## Y2ZnAl2 (Immm)
DFT (r2SCAN) results
unscreened Drude plasma energy: 3.87 eV
unscreened plasma energy (minimum over polarisation directions): 2.42 eV
energy of the lowest plasmon mode: 13.41 eV
LSPR quality factor −ε′/ε″ (λ = 633 nm): 0.22
total solar absorptance of an opaque surface: 45 %
T_lum (film thickness 10 nm): 33 %

## Ti2IBr3 (Pmn21)
r2SCAN+U+rVV10 results
electron effective mass: 4.40 m₀

## LaPd (Pnma)
DFT (r2SCAN) results
incompressibility: 72 GPa

## ZrNiPdAl (P-3m1)
DFT (r2SCAN) results
principal EFG component Vzz at the Zr site: -6.48 ×10²¹ V/m²
Zr-site field-gradient asymmetry parameter: 0.00
Zr quadrupolar coupling constant CQ (absolute value): 27.6 MHz
highest-frequency Zr NQR line: 8.28 MHz
principal EFG component Vzz at the Ni site: -1.10 ×10²¹ V/m²
Ni-site field-gradient asymmetry parameter: 0.00

## Y2B4C (Immm)
DFT (r2SCAN) results
R at λ = 450 nm: 39 %
R at λ = 550 nm: 36 %
R at λ = 633 nm: 47 %
R at λ = 650 nm: 48 %

## SrFeNpO5 (C2/c)
hybrid DFT (HSE06) results
calculated direct gap Eg^dir: 2.05 eV

## Rb3La2UTe6 (C2/m)
r2SCAN+rVV10 results
mean Bader basin volume V_Bader of Rb: 30.1 Å3
mean Bader basin volume V_Bader of La: 24.0 Å3
mean Bader basin volume V_Bader of U: 25.0 Å3
mean Bader basin volume V_Bader of Te: 52.8 Å3

## NH4VBP2O8(OH) (P2_1/c)
r2SCAN+U results
mean local plus induced spin moment per V atom: 2 Bohr magnetons

## Ca2NiSi (Amm2)
DFT (r2SCAN) results
absorption cross section per unit volume of a small sphere in water from 400 to 700 nm: 23 μm²/μm³
absorption cross section per unit volume of a small sphere in water from 700 to 1350 nm: 5.7 μm²/μm³

## La3PtAl3Ge2 (P-62m)
DFT (r2SCAN) results
average La Bader charge: 1.37 e
average Pt Bader charge: -3.26 e
average Al Bader charge: 0.81 e
average Ge Bader charge: -1.65 e

## Ca3LaZn4 (P4/mmm)
DFT (r2SCAN) results
width of the hyperbolic frequency range: 0.00 eV
average interband contribution to Im(ε) in the 800–2500 nm range: 37

## iron trihydride (Pm-3m)
DFT (r2SCAN) results
mean Bader basin volume V_Bader of Fe: 8.8 Å3
mean Bader basin volume V_Bader of H: 3.4 Å3

## Sc4Ir2In5 (P2/m)
DFT (r2SCAN) results
stiffness coefficient c44: 48.8 GPa
stiffness coefficient c55: 35.0 GPa
stiffness coefficient c66: 47.5 GPa
stiffness coefficient c15: -16.8 GPa
stiffness coefficient c25: 5.7 GPa
stiffness coefficient c35: 2.7 GPa

## C8H13N3O5 (P21)
hybrid DFT (HSE06) results
calculated band-gap energy: 6.1 eV

## IrSe2F (C2/m)
DFT (r2SCAN) results
stiffness coefficient c11: 146 GPa
stiffness coefficient c12: 39.7 GPa
stiffness coefficient c13: 59.2 GPa
stiffness coefficient c22: 133 GPa
stiffness coefficient c23: 48.2 GPa
stiffness coefficient c33: 138 GPa

## KH2F3 (C2/c)
r2SCAN shifted to the HSE06 gap results
energy at which direct absorption first reaches 1 per micrometre: 9.81 eV
calculated absorption onset energy minus bandgap: 0.16 eV
energy at which direct absorption first reaches 10 per micrometre: 10.46 eV
direct absorption coefficient at 589 nm: 0.00 per μm
ideal solar cell efficiency for a 0.5 μm thick absorber with direct absorption only: 0.0 %